- Fe7(PO4)6 (P-1), (001) surface plane, outermost layer O, subsurface FeO: r²SCAN+U surface formation energy 0.6 J/m²
- chalcopyrite In0.5Ga0.5As, (110) surface plane, outermost layer As, subsurface InGa: r²SCAN+rVV10 surface formation energy 0.8 J/m²
- Zr2Sn (Pnma), (210) surface plane, outermost layer Sn, subsurface 2 Zr: r2SCAN meta-GGA surface formation energy 1.5 J/m²
- La3CBi (Pnma), (001) surface plane, outermost layer La, subsurface Bi: r²SCAN+rVV10 surface formation energy 0.9 J/m²
- BaIn2P2 (P21/m), (001) surface, ending in Ba over In: r²SCAN+rVV10 surface formation energy 0.6 J/m²
- HoIr2Si2 (P4/nmm), (100) surface, ending in HoIr2Si2 over HoIr2Si2: r2SCAN meta-GGA surface formation energy 1.9 J/m²
- K2Sn(NH2)6 (R-3), (11-20) surface, ending in H over H, H, N, H, H, 2 N and H: r2SCAN meta-GGA surface formation energy 0.1 J/m²
- Y2FeAl4Ge2 (I4/mmm), (001) surface, ending in Y over Ge: r2SCAN meta-GGA surface formation energy 0.8 J/m²
- NdScSb (I4/mmm), (101) surface plane, outermost layer half a plane of Sc, subsurface Nd: r²SCAN+rVV10 surface formation energy 1.3 J/m²
- rock-salt AlN, (110) surface plane, outermost layer AlN, subsurface AlN: r2SCAN meta-GGA surface formation energy 3.5 J/m²
- Sr2WO5 (C2/c), (11-2) surface plane, outermost layer O, subsurface 2 O, 2 O and 2 Sr: r2SCAN meta-GGA surface formation energy 0.5 J/m²
- BaIn2Te2S2 (Cccm), (010) surface plane, outermost layer half a plane of Ba, subsurface S: r²SCAN+rVV10 surface formation energy 0.5 J/m²
- ordered GaAs0.75P0.25 (P-43m), (100) surface plane, outermost layer half a plane of As, subsurface 2 Ga: r2SCAN meta-GGA surface formation energy 1.1 J/m²
- AgBS2 (C2/c), (11-1) surface plane, outermost layer S, subsurface Ag: r²SCAN+rVV10 surface formation energy 0.5 J/m²
- Ca5Ge3 (I4/mcm), (001) surface plane, outermost layer half a plane of Ge, subsurface 2 Ca: r2SCAN meta-GGA surface formation energy 0.9 J/m²
- HfZr2IrAu2Al3 (Amm2), (010) surface, ending in Zr over Au: r2SCAN meta-GGA surface formation energy 1.9 J/m²
- C15 SrPt2, (100) surface plane, outermost layer half a plane of Sr, subsurface 2 Pt: r2SCAN meta-GGA surface formation energy 1.2 J/m²
- BaOs2P2 (I4/mmm), (101) surface plane, outermost layer half a plane of Ba, subsurface Os: r2SCAN meta-GGA surface formation energy 1.6 J/m²
- Eu2Cu(SO4)2(TeO3)2 (P-1), (001) surface plane, outermost layer Eu, subsurface O: r2SCAN meta-GGA surface formation energy 0.7 J/m²
- ZnRhF6 (R-3), (0001) surface, ending in half a plane of Zn over 3 F: r2SCAN meta-GGA surface formation energy 0.5 J/m²
- scheelite SrWO4 (I41/a), (001) surface, ending in 2 O over SrW: r2SCAN meta-GGA surface formation energy 0.6 J/m²
- Ba8RhPtAu2 (P2/m), (010) surface plane, outermost layer half a plane of Ba2Rh, subsurface Ba2Au: r2SCAN meta-GGA surface formation energy 0.5 J/m²
- Ag6VF12 (R-3), (10-11) surface, ending in AgF2 over Ag: r2SCAN meta-GGA surface formation energy 0.3 J/m²
- TlCu6S4 (I4/mmm), (102) surface plane, outermost layer half a plane of Cu, subsurface S: r2SCAN meta-GGA surface formation energy 0.4 J/m²